Formula	Symmetry	Method	Remark	Highest-frequency Γ mode without LO–TO splitting [1/cm]
TaNbN2	Cmc21	DFT-PBEsol	without LO-TO splitting	584
In₄AlP₂As₃	C2	DFT-PBEsol	without LO-TO splitting	406
NiAgCu₂	P3̄m1	MACE-MPA-0 (machine-learned potential)	without LO-TO splitting	244
ScTaPd₂Sn₂	R3m	MACE-MPA-0 (machine-learned potential)	without LO-TO splitting	197
Mn₂AuAl	Pmmm	DFT-PBEsol	without LO-TO splitting	304
Be₃ZnO₄	Amm2	SevenNet-0 (machine-learned potential)	without LO-TO splitting	865
Hg4ZnTe5	I-4m2	MACE-MPA-0+D3(BJ) (machine-learned potential)	without LO-TO splitting	161
WGeSi	Cmmm	PET-MAD-S 1.6 (machine-learned potential)	without LO-TO splitting	393
LiZrNbCu	Pmm2	DFT-PBE	without LO-TO splitting	458
ordered InP₀.₅Sb₀.₅	R3m	SevenNet-0 (machine-learned potential)	without LO-TO splitting	279
KAgSiO₃	C2/c	DFT-PBEsol	without LO-TO splitting	969
ordered GaTe₀.₅Se₀.₅	P6₃mc	PBE+D3(BJ)	without LO-TO splitting	294
CoAgAl₂	P4/mmm	PET-OMat-S (machine-learned potential)	without LO-TO splitting	351
MgCdZnO3	P3m1	MACE-MPA-0 (machine-learned potential)	without LO-TO splitting	517
Hg₂PBr	R3m	PBE+D4	without LO-TO splitting	288
Ni3In2Sb2	C2/m	PET-OMat-S (machine-learned potential)	without LO-TO splitting	220